DFT results

transition-state theory on optB88-vdW//r2SCAN+rVV10 (no better than guessing on published processes) run on bare Mo(110) versus bare amorphous HfO2, initial uptake of bis(ethylbenzene)molybdenum with no inhibitor, precursor at 10 Pa (remark: r2SCAN+rVV10 missed its lab check on sticking probabilities; first steps on ideal surfaces, not a film's selectivity; one patch of a glass that a learned potential made; the limits are for a further step that takes 1 s or no time; this approach missed its lab check on selectivity; uptake on Mo(110) may be too high; uptake on bare HfO2 is rough) finished: lower bound on log10[r(Mo(110))/r(bare HfO₂)] at 150 °C = 0.0, upper bound on log10 of the ratio of the uptake rate on Mo(110) to that on bare HfO₂ at 150 °C = 8.1